First-principles data

Calculations on the band of the rock of CH3 bonded to Si (mixed with the antisymmetric Si-C stretch of CH3 bonded to Si; the lower in wavenumber of 2 such; 2 modes per cell) at the reacting site after the step O-H* + SiMe3(NMe2) → O-SiMe3* + HNMe2 on hydroxylated (1̄11) face of monoclinic-phase HfO₂ with singly coordinated OH at 2.3 nm⁻² and bridging OH at 2.3 nm⁻² (simulation cell of 1.3 nm²) with r2SCAN+rVV10 (remark: such values missed their lab check in r2SCAN+rVV10; the product may have lower forms) yield a minimum harmonic wavenumber among the band's modes of 745 cm-1 and an ω_harm (highest mode of the band) of 754 cm-1.
Calculations on the band of the C-C stretch of CH bonded to two C (mixed with the bend of CH bonded to two C; the 2nd highest in wavenumber of 3 such; one mode per cell) at the reacting site after the step Si-H* + CoCp2 → Si-C5H5* + CoH(C5H5) on H-passivated Si(100)-2×1 surface made up of H–Si–Si–H dimers (simulation cell of 1.2 nm²) with rev-vdW-DF2 (remark: the product may have lower forms) yield a harm. freq. of 1439 cm-1.
Calculations on the reaction RuO(cymene)* → RuO* + cymene* on Ru(10-11) (cymene: p-cymene) with rev-vdW-DF2 (remark: the barrier may be far too high, as the path may not begin at the reactant's lowest pose) yield a Ru-C bond length in the transition state (breaking bond) of 2.57 Å, a rigid-slab imaginary frequency at the first-order saddle point, given as a positive number of 73 cm-1, a net charge on the adsorbate at the saddle point (Bader partitioning) of -0.80 e and a zero-point vibrational energy correction to the forward reaction barrier of -0.01 eV.
With HSE06, we obtain for substitutional lanthanum on the zirconium site adjacent to the hydrogen interstitial in zirconium(IV) silicate (ZrSiO₄) (I4₁/amd, tetragonal) (charge +2, spin 1, about C1 symmetry, nucleus: O with 1 Si at 1.64 Å and 2 Zr at 2.15 to 2.79 Å, with the most spin) (remark: the defect's images may have set the spin's place) a ¹⁷O principal hyperfine coupling constant (smallest in magnitude) of 31.3 MHz, a principal component of A(¹⁷O) with the second-largest magnitude of 31.9 MHz, a ¹⁷O HFC principal value Aii (greatest in magnitude) of -123 MHz and a core correction A1c to the ¹⁷O Fermi-contact hyperfine coupling of 43.5 MHz.
With DD-r2SCAN, we obtain for a missing titanium atom in anatase titanium(IV) oxide (total magnetic moment 0 μB for q = -2 and 1 μB for q = -3, metastable configuration at q = -2) (remark: one charge is never the lowest (negative U); a lower electronic state was found; one vibration describes it poorly; such values missed their lab check) an electron–phonon coupling strength (Huang–Rhys factor) in charge state -2, from the geometry of charge state -3 of 27, a 1D effective phonon energy ħΩ, charge -2, -2/-3 CCD of 84 meV and a 1D effective phonon energy ħΩ, charge -3, -2/-3 CCD of 40 meV.
Calculations on the reaction CHC(O)CHCC* + O* → CCCHC(C)O* + OH* on the Rh(100) surface with rev-vdW-DF2 (remark: not checked against measurements) yield an energy of reaction with all species adsorbed separately of -0.06 eV.
With detailed balance with unit sticking on rev-vdW-DF2, we obtain for Al(iPr-amd)I2 adsorbed on Al/Cu-terminated η2-CuAl(001) (axes b < c < a) (iPr-amd: N,N'-diisopropylacetamidinate) (remark: this method missed its lab check on binding energies; some starts fell apart, so it may be short-lived) a log10 of the rate constant for desorption in s⁻¹ at 200 °C of -0.5, a log10 of the rate constant for desorption in s⁻¹ at 300 °C of 3.0 and a log10 of the rate constant for desorption in s⁻¹ at 400 °C of 5.4.
Calculations on the reaction O-H* + InMe3 → O-InMe2* + CH4 (first ligand exchange) on hydroxylated wurtzite ZnO(101̄0) with 3.0 terminal OH, 3.0 bridging OH and 3.0 H₂O per nm² (surface supercell of 1.34 nm²) with rev-vdW-DF2//r2SCAN+rVV10 (remark: not checked against measurements; other bonds change too) yield an energy of adsorption before reaction, with negative values for bound states of -0.80 eV.
With RPBE//r2SCAN+rVV10, we obtain for the reaction O-Ni(acac)* + N2H4 → O-Ni(NHNH2)* + Hacac (co-reactant's ligand exchange; following O-H* + Ni(acac)2 → O-Ni(acac)* + Hacac; the grafted Ni is bonded to one O and one OH of the surface) on α-cristobalite SiO2(101) with 4.9 single silanols per nm² (1.63 nm² cell) (remark: not checked against measurements) an energy of adsorption before reaction, with negative values for bound states of -0.93 eV, a reaction energy after desorption of the gaseous product, relative to the separated reactants of 0.18 eV, an energy change from the separated reactants to the separated products, at the energetically preferred site found of 0.23 eV, an energy of the adsorbed products relative to the separated reactants, before desorption of 0.07 eV and a desorption energy of the volatile product of 0.11 eV.
Calculations on one magnesium atom incorporated on the nickel sublattice of NiAl at 1.4 Å below the aluminum-terminated (100) face with r2SCAN+rVV10 on rescaled rev-vdW-DF2 geometries (remark: the same calculation in rev-vdW-DF2 missed its lab check on pure metals) yield a ΔE_seg (this site minus the equivalent site at 4.3 Å depth) of -0.16 eV.
Calculations on an N atom (bonded to 2 C and Hf) of intact adsorbed HfCp(NMe2)3 on adsorbate-free Ir (111) facet (adsorption density 0.98 nm⁻²) with PBEsol ΔSCF on r2SCAN+rVV10 geometries (remark: not checked against measurements; partly dissociated, with a bond stretched by over 18%; the hole is probably overscreened in this small cell; a charge-transfer final state, so the main line may lie higher) yield a core-level N 1s binding-energy shift (relative to N bonded to 2 C and Hf in gaseous HfCp(NMe2)3, a mean over 3 such atoms, after adding the adsorbate-free surface's work function) of 0.36 eV.
With r2SCAN, we obtain for vanadium diffusing interstitially in alpha-quartz germanium(IV) oxide (path: the lowest for long-range travel along one line, charge +2) (remark: not checked against measurements) a migration barrier of 0.36 eV.
Calculations on Sn on Al's site in wurtzite AlN (P63mc) (charge 0, spin 1/2, about Cs symmetry, nucleus: Al with 4 N at 1.89 to 1.90 Å, 5.22 Å from the atom with the most spin) with HSE06 (remark: this charge is never the stable one) yield a quadrupole coupling constant CQ(²⁷Al) of 1.82 MHz, an asymmetry parameter η of 0.15, a site spin magnetisation (Voronoi-cell integration) of 0.003 electrons, a PAW-sphere s spin population of the atom of 0.001 electrons and a p contribution to the site's PAW-sphere spin magnetisation of 0.001 electrons.
With r2SCAN with half a core hole, we obtain for an O atom (neighbours Zn at 1.96 Å (which has 5 O), Zn at 1.99 Å (5 O), In at 2.11 Å (6 O), In at 2.25 Å (6 O)) in amorphous In-Ga-Zn oxide (In:Ga:Zn = 2:1:2) (defect-free, quenched sample 7, 1 eV broadening, energy scale calibrated to ZnO's measured peak) (remark: not checked against measurements; a learned potential made the glass) an O K-edge absorption intensity at the top of peak 1 of 4 (as a cross section) of 0.86 Mb, a cross section at the 2nd of 4 maxima in the O K-edge NEXAFS of 0.99 Mb, an oxygen K-edge X-ray absorption cross section at peak 3 of 4 of 1.00 Mb and an O K-edge XAS peak cross-section (peak 4 of 4) of 0.46 Mb.
With r2SCAN+rVV10 on rev-vdW-DF2 geometries, we obtain for an ordered monolayer of the sulfonic acid C18H38O3S (R-SO3H → RSO3* + ½ H2, R = octadecyl) on Au(111) (clean surface) (molecular coverage 3.43 nm⁻², 1 per periodic cell) (remark: not checked against measurements; without the herringbone reconstruction) a grafting energy per molecule from the vapour onto the ungrafted surface (favourable when negative) of -1.60 eV and a bare-substrate work function of 5.26 eV.
With r2SCAN, we obtain for an In atom (neighbours O at 2.07, 2.12, 2.12, 2.18 and 2.18 Å; nearest metal Zn at 2.91 Å; 4.66 Å from the defect) at an O vacancy with one H 3.4 Å away (charge 0; as H on metal; the missing O was bonded to 1 Ga and 3 Zn; the metals nearest to the vacant site are Zn at 1.8 Å, Ga at 1.8 Å, Zn at 2.9 Å, Zn at 3.4 Å and Zn at 3.4 Å) in amorphous phase of In-Ga-Zn-O with 1:1:2 cation stoichiometry (remark: not checked against measurements; a learned potential made the glass; this method's Ga and In couplings were 30 to 70% too small in two measured radicals; the isotropic part lacks core polarization; this form is never the stable one in HSE06) an isotropic hyperfine interaction with the indium-115 nucleus of 49.8 MHz, a ¹¹⁵In hyperfine coupling tensor principal component (smallest in magnitude) of 47.1 MHz, an intermediate-magnitude principal value of the ¹¹⁵In hyperfine tensor of 47.8 MHz and a ¹¹⁵In A-tensor principal value (largest by absolute value) of 54.6 MHz.